DFT-PBEsol gives the band of the bend of OH bonded to two Al and Hf (the 3rd highest in wavenumber of 3 such; 2 modes per cell) at the reacting site after the step O-H* + Hf(OMe)4 → O-Hf(OMe)3* + MeOH on hydroxylated α-Al2O3(0001), with 15.3 bridging OH per nm² (1.4 nm² cell) (remark: such values missed their lab check in r2SCAN+rVV10; the product may have lower forms; less sure, as it couples to atoms that were held) an ω_harm (intensity-weighted mean) of 806 1/cm. r²SCAN+rVV10 predicts that the band of the symmetric C-H stretch of CH3 bonded to C (mixed with the antisymmetric C-H stretch of CH3 bonded to N; one mode per cell) at the reacting site after the step O-H* + O-Hf(NEtMe)3* → (O)2Hf(NEtMe)2* + HNEtMe (earlier: Hf(NEtMe)4 binds at O-H and loses NEtMe as HNEtMe) on amorphous SiO2 surface model (OH coverage = 4.1 nm⁻²) (1.5 nm² cell) (remark: such values missed their lab check in r2SCAN+rVV10; one small patch, and a learned potential made the glass; the product may have lower forms) has a harmonic wavenumber of 3019 1/cm, a ν_anh (Morse estimate) of 2889 1/cm and a harmonic freq. (deuterated, H → D) of 2168 1/cm. r²SCAN+rVV10 gives the band of the Si-B stretch of BH2 bonded to Si (mixed with the motion of the slab's own bonds; one mode per cell) at the reacting site after the step BH3(g) → BH2* + H* (at the two atoms of one dimer (bare Si and bare Si)) on clean, 2×1-reconstructed (001) face of silicon (2.4 nm² cell) (remark: the product may have lower forms) a harmonic wavenumber of 696 1/cm and a harmonic freq. (deuterated, H → D) of 641 1/cm. DFT-r2SCAN predicts that a defect pair of Si on the Hf site and a Cu interstitial defect (Si_{Hf}–Cu_{i}) in m-hafnium oxide (charge -1, C1 symmetry, local vibrational mode: the highest of 2, mainly a stretch of O-Si) (remark: its lab check passed, but had no case like this; may lie within the host's longitudinal optical band) has a harmonic wavenumber of 861 1/cm and an ω_harm (defect ²⁸Si → ³⁰Si) of 856 1/cm.